First-principles data

Calculations on the reaction I(g) → I(surface) on Ru(10-10) surface carrying 8.7 adsorbed iodine atoms per nm², with no termination before adsorption (0.92 nm² slab cell) with RPBE//r2SCAN+rVV10 (remark: r2SCAN+rVV10 missed its lab check; its electronic state is in doubt; r2SCAN+rVV10's magnetism here may be an artefact) yield a ΔEr averaged over coverage from 0 to this value of -2.21 eV.

Calculations on an In atom (bonded to 5 O; to 6 O without the defect; 3.96 Å from the defect) at an O vacancy (charge 0; the missing O was bonded to 4 In; nearest metals In at 1.7 Å, In at 2.1 Å, In at 2.1 Å, In at 2.3 Å and Ga at 3.3 Å) in amorphous In-Ga-Zn oxide (In:Ga:Zn = 3:2:1) with HSE06 on r2SCAN geometries (remark: such values missed their lab check, which had only other elements; a learned potential made the glass) yield a ¹¹⁵In NMR quadrupolar coupling parameter C_Q of 261 MHz.